r²SCAN+rVV10 gives ilmenite-type TiSnO3 a hole mass in the heaviest direction of 0.66 mₑ, a holes' distance to the next band at their edge of 2.55 eV, an electrons' least distance to the next band, among the states near their edge of 0.07 eV and a holes' least distance to the next band, among the states near their edge of 2.44 eV. DFT (r2SCAN) predicts that MgZnC [No. 216] has an energy of formation of 0.3 eV/atom. PBEsol with the coupling to phonons predicts that LiCu3Be2 [No. 123] has a Sommerfeld coefficient γ of 4.44 mJ/(mol K²). DFT (r2SCAN) gives LiGdS2 [No. 166] a largest atomic moment of 6.96 μB, a magnetisation of 0.00 T and a lead of parallel spins over the best other order of -2 meV per magnetic atom.